crystal & system & functional & remark & ΔBE(Zr 3d5/2) vs. the substrate peak [eV] \\
\hline
hydroxylated m-ZrO$_{2}$(001) at a bridging OH coverage of 7.5 nm⁻² & surface Zr atom (bonded to 6 O, and to N of the adsorbate; 1.0 Å below the adsorbate-free surface's top heavy atom) beside the adsorbed product of the step O-H* + Zr(NEtMe)4 → O-Zr(NEtMe)3* + HNEtMe, coverage 0.93 per nm² & HSE06 ΔSCF on r2SCAN+rVV10 geometries & its lab check passed, but had no case like this; the product may have lower forms; less sure for a transition metal in a compound & -0.05 \\